* BaMnSO2 in P4/mmm: DFT (LDA) (remark: doubtful: the average over energy may be far from the value at the Fermi level itself, and can even change the other way) electronic density of states near the Fermi level (within about 0.4 eV) 0.407 states/eV per atom